Calculated properties

At the rev-vdW-DF2 level, the CFCOH adsorbate on Rh(211) shows a d(C_ads–Rh_surf), shortest of 2.04 Å, a d(O–H) in the adsorbate of 0.98 Å, a d(O–C) in the adsorbate of 1.36 Å, an internal C-C bond length of the adsorbate of 1.46 Å and a d(C–F) in the adsorbate of 1.37 Å.